formula; case; method; remark; zinc-67 quadrupolar coupling C_Q [MHz]
non-crystalline InGaZnO₄ formed by cooling at 3 kelvin per picosecond; "Zn atom (bonded to 4 O; 3.34 Å from the defect) at an O vacancy holding two H (charge 0; as two H on metals; the missing O was bonded to 3 In and 1 Zn; nearest metals Zn at 1.9 Å, In at 2.2 Å, In at 2.2 Å, In at 2.3 Å and Ga at 3.1 Å)"; HSE06 on r²SCAN geometries; "such values missed their lab check; a learned potential made the glass"; 16.1